We ran HSE06 hybrid DFT on a (110) film of MnAu₈Cu₂ (about 8 Å thick, orientation given in the ordered crystal's axes, with silver in place of the outermost gold) and found that its net spin moment is 0.43 μ_B/atom. We ran r2SCAN+D3(BJ) on a sheet of monoclinic CuC₄N₂H₄Cl₂ (C2/m, #12) (1L) and found that its net spin moment is 0.08 μ_B/atom.